| crystal | case | theory | shortest bond from adsorbate S to surface Ti [Å] | shortest bond from adsorbate F to surface Ti [Å] |
|---|---|---|---|---|
| SF4 on unpassivated TiN(100) | coverage 0.86 per nm², reacted: split into SF (on Ti) and 3 × F (on Ti), 3 S-F bonds opened | r2SCAN+rVV10 | 2.46 | 1.78 |